First-principles data

Task: estimate the GGA-PBEsol result for substitutional Ti on the Sc site in a sheet of ScSe2 (sublattice concentration 1/12).
Answer: IP 5.30 eV

Task: estimate the r²SCAN+rVV10 result for a 2D sheet of ordered MoSSe0.5Te0.5 (remark: doubtful).
Answer: IP 5.27 eV

Q: What does GGA-PBEsol give for Cd2ZnSeTe2 (100) in Cmc21, #36 (film 13.2 angstroms in thickness)?
A: The IP is 5.39 eV.

Q: What does r²SCAN give for Pb3SnSe4 (010) in C2/m, #12 (film 8.6 angstroms in thickness)?
A: The IP is 4.64 eV.

Task: estimate the TASK result for Li3Ba2NbN4 (001) in C2/c, #15 (film 19.1 angstroms in thickness).
Answer: IP 2.62 eV

Q: What does HISS give for a sheet of Hf3PtS8?
A: The IP is 7.22 eV.

Q: What does r²SCAN+D3(BJ) give for the neutral Br vacancy in a sheet of Cu2SnBr6 (supercell of 36 atoms)?
A: The IP is 5.84 eV.

Q: What does r²SCAN give for a film, in (001) orientation, of zirconium(IV) sulfide (t ≈ 13 Å, outermost S atoms replaced with O)?
A: The IP is 5.46 eV.